At the optB88-vdW level, L12 TiAl3 (Pm-3m) shows a formation enthalpy of -0.39 eV/atom. In experiments on TiAl3 (I4/mmm), the formation enthalpy is -145.2 kJ/mol (from fcc Al and alpha-Ti). According to r²SCAN+D4+SOC, Cs<sub>3</sub>RbCu<sub>2</sub>P<sub>2</sub> (Pm) has a formation enthalpy of -0.36 eV/atom. According to PET-OMat-S (machine-learned potential), BeHg<sub>2</sub>Zn<sub>2</sub>Te<sub>5</sub> (R3m) has a formation enthalpy of -0.27 eV/atom. According to vdW-DF-cx, HfPd<sub>2</sub>O<sub>6</sub> (P-31m) has a formation enthalpy of -1.51 eV/atom. At the DFT (PBEsol) level, LuTiGe<sub>4</sub> (Amm2) (remark: doubtful: it relaxed to a cell whose proportions differ from the given one's by over 8%) shows a formation enthalpy of -0.57 eV/atom. According to DFT (PBEsol), Rb<sub>2</sub>AuBr<sub>3</sub>Cl (Amm2) has a formation enthalpy of -1.22 eV/atom. At the LAK level, InGa<sub>2</sub>P<sub>2</sub>Bi (Cm) (remark: doubtful: it includes the strain energy of another functional's geometry) shows a formation enthalpy of -0.29 eV/atom. At the r2SCAN meta-GGA level, HfMnRu<sub>2</sub> (P4/mmm) shows a formation enthalpy of -0.49 eV/atom. According to HSE06 hybrid DFT, ZrTiCuIn (P4mm) (remark: doubtful: it includes the strain energy of another functional's geometry) has a formation enthalpy of -0.13 eV/atom. At the rev-vdW-DF2 level, TiNbAlC (P-6m2) (remark: doubtful: it includes the strain energy of another functional's geometry) shows a formation enthalpy of -0.70 eV/atom. According to HSE06 hybrid DFT, V<sub>4</sub>NiGaC<sub>2</sub> (P-6m2) has a formation enthalpy of -0.51 eV/atom. At the PET-MAD-S 1.6 (machine-learned potential) level, W<sub>2</sub>NbSb (P4<sub>2</sub>/mmc) shows a formation enthalpy of 0.15 eV/atom. According to PET-OMat-S (machine-learned potential), Ca6HfS8 (Fm-3m) has a formation enthalpy of -2.05 eV/atom. At the PET-OMat-S (machine-learned potential) level, MnIr2Al3 (P4/mmm) shows a formation enthalpy of -0.73 eV/atom. At the TPSS level, TaPt<sub>2</sub> (I4/mmm) (remark: doubtful: it includes the strain energy of another functional's geometry) shows a formation enthalpy of -0.72 eV/atom. According to r²SCAN+D4, AgBS<sub>2</sub> (I-42d) has a formation enthalpy of -0.40 eV/atom. At the r²SCAN+D3(BJ) level, RbBaCO3F (P-6m2) shows a formation enthalpy of -2.60 eV/atom. According to r2SCAN meta-GGA, Au<sub>2</sub>CuIn (I4/mmm) has a formation enthalpy of -0.10 eV/atom. According to MACE-MPA-0 (machine-learned potential), Ga<sub>6</sub>N<sub>2</sub>PAs<sub>3</sub> (P3m1) has a formation enthalpy of -0.18 eV/atom. According to WC, Mg2Pd2Al (Immm) (remark: doubtful: it includes the strain energy of another functional's geometry) has a formation enthalpy of -0.65 eV/atom. At the HSE06 hybrid DFT level, In<sub>3</sub>AlP<sub>3</sub>As (Amm2) shows a formation enthalpy of -0.42 eV/atom. At the DFT (PBEsol) level, BaSrCaWO<sub>6</sub> (I-4) shows a formation enthalpy of -2.91 eV/atom. According to DFT (PBEsol), KLaTi<sub>2</sub>O<sub>6</sub> (P4/mmm) has a formation enthalpy of -3.17 eV/atom. According to SevenNet-0 (machine-learned potential), InGa<sub>3</sub>P<sub>2</sub>Bi<sub>2</sub> (Amm2) (remark: doubtful: it relaxed to a cell whose proportions differ from the given one's by over 8%) has a formation enthalpy of -0.09 eV/atom.